| Compound | Symmetry | System | Method | Remark | Result |
|---|---|---|---|---|---|
| In4S2Te3Se | P1 | +2% biaxial strain in the (010) plane | DD-RSH-CAM | - | theoretical direct band gap 2.186 eV |
| LuInN2 | I41/amd | - | DD-r2SCANH | - | theoretical E_gap 2.19 eV |
| MgCu2SiSe3Te | Cm | - | hybrid DFT (HSE06) | - | theoretical E_gap 1.81 eV |
| AgAu3Zr2 | P4mm, no. 99 | - | PET-OMat-S (machine-learned potential) | without LO-TO splitting | ω_max(Γ) 180 cm^-1 |
| Ti2WAl3 | P2/m | - | DFT (PBEsol) | - | average volume per atom 15.4 Å^3/atom |
| MnNb3 | Cmmm, no. 65 | - | r2SCAN+rVV10 | - | theoretical E_gap 0.00 eV |
| Pd2NiSn4 | R-3m | - | MACE-MPA-0 (machine-learned potential) | - | E_form -0.35 eV atom⁻¹ |
| AuAgY2Te | P-6m2, no. 187 | - | DFT (PBEsol) | - | compression modulus 73 GPa |
| CuZrBa | P4/nmm, no. 129 | - | DFT (PBEsol) | - | elastic constant C33 55.06 GPa; elastic constant C44 16.43 GPa; unscreened plasma energy averaged over polarisation directions 3.263 eV; ab-plane unscreened plasma frequency 3.631 eV; orientationally averaged ρλ figure of merit 13.12 10⁻¹⁶ Ω m²; ρλ figure of merit for basal-plane transport 10.70 10⁻¹⁶ Ω m² |
| PbHfO3 | P21/m | - | WC | doubtful: it includes the strain energy of another functional's geometry | E_form -2.60 eV atom⁻¹ |
| CsBrF2 | Pnnm, no. 58 | (010) in-plane biaxial strain of +0.5% | SevenNet-0 (machine-learned potential) | doubtful: it relaxed to a cell whose proportions differ from the given one's by over 8% | average volume per atom 29.4 Å^3/atom |
| Al2RhRu2Ti | Cmmm, no. 65 | - | hybrid DFT (HSE06) | - | Debye temperature ΘD from the average sound velocity 538.6 K |
| Nb4C2SeSTe2 | Cm, no. 8 | (100) in-plane biaxial strain of +0.5% | HSE06+D3(BJ) | - | average volume per atom 16.8 Å^3/atom |
| LaBaH5 | C2/c, no. 15 | - | GW (G0W0@HSE06) | - | theoretical E_gap 3.44 eV |
| SBr | Aea2, no. 41 | - | HSE06+D3 | - | minimum optical phonon frequency ω_min at the Γ point (imaginary modes negative) 16.58 cm^-1 |
| PbIn2I5Cl | P1, no. 1 | - | DFT (PBEsol) | doubtful | mean electronic dielectric constant ε∞ 6.084; n_avg (long-wavelength limit, mean over directions) 2.466 |